r²SCAN+rVV10 gives CuZnO₂ [P3m1] (uniaxial strain ε = -1% along [11̄00]) a theoretical band-gap energy of 0.0 eV.

PBEsol gives Sr12Ag2TlIn [Cmmm] a theoretical band-gap energy of 0.0 eV.

HSE06+D3(BJ) predicts that C8H5ClN4 [P-1] (-0.5% biaxial strain in the (001) plane) has a theoretical band-gap energy of 3.8 eV.

HISS predicts that MnAu₂Ag₆ [P1̄] (uniaxial strain ε = +2% along [100]) has a theoretical band-gap energy of 0.0 eV.

r2SCAN predicts that Mo₅W₄Al [P4/mmm] has a theoretical band-gap energy of 0.0 eV.

HSE12 predicts that MnN [I4/mmm] (+2% biaxial strain parallel to (001), zero out-of-plane strain) has a theoretical band-gap energy of 0.0 eV.

PBEsol gives ordered MgSnTe₀.₂₅S₀.₂₅Se₁.₅ [Cm] a theoretical band-gap energy of 0.6 eV.

HSE06 gives La₄PtO₈ [Cmmm] a theoretical band-gap energy of 3.3 eV.

PBEsol predicts that Fe9CoPt2 [C2/m] (+1.5% biaxial strain in the (001) plane) has a theoretical band-gap energy of 0.0 eV.

HISS gives Mn₂FePtNi₈ [Cm] ((100)-plane biaxial strain: +1.6%) a theoretical band-gap energy of 0.0 eV.

evGW@r²SCAN gives Li₃ClI₂ [Imm2] a theoretical band-gap energy of 7.2 eV.

HSE06 gives W2Si3C5 [Imm2] (+3% uniaxial strain along [010]) a theoretical band-gap energy of 0.0 eV.